Relaxed structures from a DFT study of the reaction Rh(hfac)(CO)2* → Rh(hfac)(CO)* + CO* on Rh(111) precovered with 7.6 O per nm²

They can include metastable forms and reference structures, such as a clean host or a free molecule. Learned potentials proposed many of the starting structures, and made any amorphous part.

A slab (O12Rh100), relaxed in rev-vdW-DF2 with the first 50 atoms held:
112
Lattice="13.4753 0 0 -6.7377 11.67 0 0 0 25" pbc="T T F"
Rh 0 1.556 6
Rh 2.695 1.556 6
Rh 5.39 1.556 6
Rh 8.085 1.556 6
Rh 10.78 1.556 6
Rh -1.347 3.89 6
Rh 1.348 3.89 6
Rh 4.043 3.89 6
Rh 6.738 3.89 6
Rh 9.433 3.89 6
Rh -2.695 6.224 6
Rh 0 6.224 6
Rh 2.695 6.224 6
Rh 5.39 6.224 6
Rh 8.085 6.224 6
Rh -4.043 8.558 6
Rh -1.347 8.558 6
Rh 1.348 8.558 6
Rh 4.043 8.558 6
Rh 6.738 8.558 6
Rh -5.39 10.892 6
Rh -2.695 10.892 6
Rh 0 10.892 6
Rh 2.695 10.892 6
Rh 5.39 10.892 6
Rh 1.348 0.778 8.2
Rh 4.043 0.778 8.2
Rh 6.738 0.778 8.2
Rh 9.433 0.778 8.2
Rh 12.128 0.778 8.2
Rh 0 3.112 8.2
Rh 2.695 3.112 8.2
Rh 5.39 3.112 8.2
Rh 8.085 3.112 8.2
Rh 10.78 3.112 8.2
Rh -1.347 5.446 8.2
Rh 1.348 5.446 8.2
Rh 4.043 5.446 8.2
Rh 6.738 5.446 8.2
Rh 9.433 5.446 8.2
Rh -2.695 7.78 8.2
Rh 0 7.78 8.2
Rh 2.695 7.78 8.2
Rh 5.39 7.78 8.2
Rh 8.085 7.78 8.2
Rh -4.043 10.114 8.2
Rh -1.347 10.114 8.2
Rh 1.348 10.114 8.2
Rh 4.043 10.114 8.2
Rh 6.738 10.114 8.2
Rh 4.039 2.329 10.342
Rh -0.012 4.677 10.339
Rh 0.006 0.01 10.362
Rh 8.071 0.007 10.381
Rh 1.335 2.345 10.383
Rh 6.748 2.339 10.385
Rh 9.44 2.334 10.358
Rh 12.113 2.33 10.36
Rh -2.697 4.671 10.38
Rh 2.685 4.674 10.384
Rh 5.393 4.663 10.354
Rh 8.092 4.679 10.364
Rh -1.34 7.003 10.385
Rh 1.346 7.019 10.364
Rh 4.044 6.994 10.37
Rh 6.729 7.017 10.355
Rh 9.426 6.988 10.365
Rh -5.378 9.334 10.359
Rh -2.704 9.322 10.368
Rh -0.001 9.328 10.384
Rh 2.704 9.349 10.361
Rh 5.393 9.339 10.388
Rh -4.049 11.658 10.368
Rh -1.344 11.66 10.359
Rh 4.04 11.653 10.377
Rh 2.725 1.518 12.514
Rh 5.351 1.58 12.527
Rh 4.019 3.82 12.519
Rh 0.047 1.577 12.65
Rh 10.767 1.573 12.626
Rh -1.41 3.91 12.61
Rh 6.683 3.866 12.649
Rh 9.483 3.935 12.615
Rh -2.661 6.136 12.592
Rh 0.019 6.244 12.598
Rh 5.359 6.194 12.556
Rh 4.089 8.539 12.57
Rh 5.386 10.843 12.647
Rh -5.323 10.911 12.605
Rh -2.749 10.916 12.586
Rh -0.057 10.944 12.638
Rh 2.706 10.873 12.636
Rh 8.029 1.578 12.654
Rh 1.364 3.877 12.658
Rh 2.768 6.18 12.654
Rh 8.064 6.195 12.662
Rh -4.009 8.529 12.67
Rh -1.306 8.518 12.678
Rh 1.357 8.54 12.671
Rh 6.714 8.565 12.657
O 9.411 0.79 13.834
O 12.139 0.768 13.815
O -0.074 3.166 13.843
O 8.141 3.183 13.836
O 1.33 5.48 13.843
O 1.31 10.121 13.84
O -1.462 10.187 13.848
O 6.593 5.447 13.857
O -2.64 7.626 13.856
O 2.824 7.782 13.852
O 8.073 7.771 13.852
O 6.835 10.164 13.851
